Computed values

GGA-PBE run on PtZrS2Se2, I substitutional on S (next to 1 Pt and 2 Zr) in a sheet, 12.5% I doping (remark: doubtful: the moment doesn't fit the electron count, so bands are partly filled on this k-mesh) finished: net spin moment of the cell = 0.500 μB, largest spin moment on one atom = 0.107 μB
HSE06@PBE run on Nb2Li16N8O (R-3), neutral O self-interstitial, periodic cell with 27 atoms finished: calculated widest gap near the Fermi level = 4.165 eV, calculated gap between filled and empty levels = 4.165 eV
GGA-PBEsol run on Si2CGe (11-20) (R3m), t_film = 7.0 Å finished: mean distance to the nearest neighbour = 2.000 Å, distance between the film's outermost nuclei = 6.522 Å, shortest distance between two atoms = 1.817 Å
PBE+U run on anatase titanium(IV) oxide (110) (I4_1/amd), t_film = 8.0 Å (remark: doubtful: it includes the strain energy of another functional's geometry) finished: surface energy = 1.35 J/m2; vs expt.: TiO2 (anatase, I41/amd): mean surface energy = 0.74 J/m² (anhydrous surface)
GGA-PBEsol run on BAl3Sb2As2 (Amm2) finished: energy of formation = 0.01 eV/atom
GGA-PBEsol run on BaSbBr (010) (Fdd2), t_film = 10.2 Å finished: mean distance to the nearest neighbour = 2.976 Å, distance between the film's outermost nuclei = 7.370 Å, shortest distance between two atoms = 2.725 Å
PET-OMat-S (machine-learned potential) run on MoTiS2Te2 (P-6m2), Sb substitutional on Te, 1-in-8 replacement (remark: doubtful: it includes the strain energy of another functional's geometry) finished: substitution energy = 1.01 eV
PET-OMAD-S (machine-learned potential) run on Y2CH2 (11-20) (P-3m1), t_film = 5.4 Å finished: surface energy = 1.69 J/m2
revPBE run on AlInO3 (Cm) finished: mean electron mass = 0.25 m_e
PBE+U run on caesium nickel chloride (P6_3/mmc) finished: net moment = 0.40 μB/atom
PBE0@PBE run on ordered W0.5Mo0.5O3 (Pm), atomically thin sheet, 1-layer slab (remark: doubtful) finished: ionization energy = 9.71 eV
PET-MAD-S 1.6 (machine-learned potential) run on Al2Ga2SbAs3 (R3m) (remark: doubtful: the cell is unstable against strain in DFT) finished: shear modulus (Hill average) = 36.84 GPa, Young's modulus (Hill average) = 92.30 GPa, elastic constant C11 = 116.9 GPa, elastic constant C12 = 38.32 GPa, elastic constant C13 = 30.25 GPa, elastic constant C33 = 128.9 GPa
revPBE+D3(BJ) run on ordered Ge0.5Si0.5O2 (100) (P-42_1m), t_film = 8.6 Å (remark: doubtful: it includes the strain energy of another functional's geometry) finished: surface energy = 1.41 J/m2
GGA-PBEsol run on AlScYN3 (11-20) (P3m1), t_film = 7.9 Å (remark: doubtful: it includes the strain energy of another functional's geometry) finished: surface energy = 2.33 J/m2
r²SCAN+rVV10 run on BiSnSbTe4 (R3m), atomically thin sheet, 2-layer slab (remark: doubtful) finished: electron affinity = 4.36 eV
GGA-PBE run on TeSe5 (C2) finished: mean distance from Se to its 2 nearest neighbours = 2.463 Å
GGA-PBE run on ordered Ga0.5Al0.5N (010) (Pmc2_1), t_film = 16.3 Å finished: ionization energy = 5.81 eV
Stillinger-Weber (force field) run on ZnHg2SeTe2 (100) (I-4m2), t_film = 9.0 Å finished: surface energy = 0.55 J/m2
GGA-PBEsol run on TiZrBa2O6 (Fm-3m) (remark: doubtful: the cell and its end members may not have kept one structure) finished: energy of mixing from BaZrO3 and BaTiO3 in the Pm-3m structure = -3.331 meV/atom
GGA-PBE run on AlIn2Sc2N5 (010) (Imm2), t_film = 4.6 Å finished: surface energy = 0.79 J/m2
PBE+D3(BJ) run on HfSnS2Se2 (Cm), sheet, 1 layer finished: density of states within about 0.2 eV of the Fermi level = 0.171 states/eV per atom
HSEsol run on Mg3Zn2CdO6 (P31m), (10-10) surface, 5.0 Å film finished: calculated band gap = 3.56 eV
r²SCAN run on PaSO (110) (F-43m), t_film = 10.5 Å (remark: doubtful: the cells may differ in a second way, such as a distortion that only some of them made, so their differences needn't come from the stated change) finished: work function = 3.46 eV
GGA-PBEsol run on Al2ScP3 (11-20) (P-6m2), t_film = 3.6 Å finished: electron affinity = 4.43 eV
r²SCAN+D3(BJ) run on ordered GaTe0.5Se0.5 (P6_3mc) (remark: doubtful) finished: mean electron mass = 0.14 m_e
SevenNet-l3i5 (machine-learned potential) run on Mg4SnSiGe2O12 (P1) finished: bulk modulus = 108 GPa
HSE06@PBE run on ordered Cs0.5Rb0.5H (11-20) (R-3m), t_film = 6.6 Å finished: electron affinity = 0.91 eV
r²SCAN+rVV10 run on ZnK4AsP (R3m), Li substitutional on Zn, 1-in-4 replacement (remark: doubtful) finished: net spin moment of the cell = 1 μB
r²SCAN run on ditantalum silicide (Ibam), Ge substitutional on Si, (100)-oriented, in-plane biaxial strain of -1%, 1 of 8 sites doped finished: substitution energy = 0.92 eV
DFT-LDA run on Ta3Hf2 (100) (C2/m), t_film = 6.9 Å finished: mean distance to the nearest neighbour = 2.717 Å, distance between the film's outermost nuclei = 5.111 Å, shortest distance between two atoms = 2.665 Å
DFT-LDA run on ordered WS0.5Se1.5 (P3m1), neutral S vacancy defect, periodic cell with 24 atoms finished: calculated widest gap near the Fermi level = 0.400 eV, calculated gap between filled and empty levels = 0.400 eV
rVV10 run on Hf2S2SeTe (P3m1), neutral Se vacancy defect, periodic cell with 24 atoms finished: mean outward shift of the defect site's first shell of neighbours = 0.038 Å, largest shift of a host atom = 0.044 Å